First-principles data

[HSE06] anatase titanium dioxide (I4_1/amd), point defect H_{O}: nearest-neighbour distance d_NN of H (neighbour: Ti), charge +1 = 2.04 Å, displacement of H from the lattice site in charge state +1 = 0.03 Å
[HSE06] rhombohedral barium titanate (R3m), point defect H_{O} (remark: this charge state isn't settled): nearest-neighbour distance d_NN of H (neighbour: Ti), charge +1 = 2.12 Å, displacement of H from the lattice site in charge state +1 = 0.02 Å, nearest-neighbour distance d_NN of H (neighbour: Ti), charge 0 = 2.05 Å, displacement of H from the lattice site in charge state 0 = 0.05 Å